r²SCAN on r²SCAN+rVV10 geometries run on fluorine-terminated m-HfO2(001) with a bridging F density of 7.6 nm⁻², C atom (bonded to 3 H and C; C-C 1.53 Å) of intact adsorbed ZnEt2, areal coverage of 0.95 per square nanometer (remark: one of several forms of this termination; the surface is metastable, as it has a lower form) finished: C Bader charge (ground state) = 0.00 e, Bader atomic charge q(C) in the core-hole final state, hole charge counted = -1.07 e, Bader electrons gained by the adsorbate upon core-hole creation (overestimates the charge transfer) = 0.11
r²SCAN on r²SCAN+rVV10 geometries run on α-cristobalite SiO2(101) with 4.9 Q³ silanols/nm², C atom (in C6H17N3Zr; bonded to 2 H, N and Zr) of the adsorbed product of the step O-Zr(NMe2)3* + O → O-Zr(NMe2)2(NMeCH2)* + OH (earlier: Zr(NMe2)4 binds at O-H and loses NMe2 as HNMe2), areal coverage of 0.61 per square nanometer (remark: the product may have lower forms) finished: C Bader charge (ground state) = 0.21 e, m_spin at the C site (ground state) = 0.27 μ_B
r2SCAN run on 4H-SiC, defect pair of titanium substituting for silicon and an interstitial fluorine atom (Ti_Si–F_i), 4H, q = -1, Si site (4 × C at 1.89–1.90 Å) finished: average net Bader charge of 3 carbon atoms at a distance of 2.0 Å from the defect centre = -2.48 e, average net Bader charge of 2 silicon atoms at a distance of 2.4 Å from the defect centre = 2.76 e, average net Bader charge of 2 silicon atoms at a distance of 2.7 Å from the defect centre = 2.71 e, average net Bader charge of 3 carbon atoms at a distance of 2.9 Å from the defect centre = -2.67 e, Bader atomic charge at a single C site (distance to defect centre: 3.0 Å) = -2.60 e, Bader atomic charge at a single Si site (distance to defect centre: 3.5 Å) = 2.71 e
r²SCAN on r²SCAN+rVV10 geometries run on hydroxylated α-Al2O3(0001), with 15.3 bridging OH per nm², C atom (in a molecule with no bond to the surface; bonded to O and 2 C; one of 2 alike) of intact adsorbed 2,2,6,6-tetramethyl-3,5-heptanedione (enol), coverage 0.73 per nm² finished: C Bader charge (ground state) = 0.86 e, range of initial-state C 1s core-level shifts among like atoms (max − min) = 0.11 eV